First-principles data

crystal  symmetry  method  Zr NQCC (absolute value) [MHz]  position of the highest-frequency peak in the zirconium NQR spectrum [MHz]  EFG V_zz (Co) [×10²¹ V/m²]  Co-site field-gradient asymmetry parameter  Co NQCC (absolute value) [MHz]  position of the highest-frequency peak in the cobalt NQR spectrum [MHz]
ScZrCo2Al  Imm2, no. 44  DFT (r2SCAN)  19.1  5.57  -0.73  0.97  7.39  1.42